Computed values

| Compound | System | Functional | Remark | ¹⁷O quadrupolar coupling constant C_Q [MHz] |
|---|---|---|---|---|
| InGaZnO<sub>4</sub> in a low-density amorphous state at 5.24 g/cm³ | O atom (bonded to 2 In and 1 Zn; 2.73 Å from the defect) at an O vacancy holding one H (charge +1; as H on metal; the missing O was bonded to 1 In and 2 Zn; nearest metals In at 1.9 Å, Zn at 2.2 Å, Zn at 2.3 Å, Zn at 3.3 Å and In at 4.1 Å) | LAK on r²SCAN geometries | such values missed their lab check; a learned potential made the glass; includes a lasting rearrangement of the glass | 5.92 |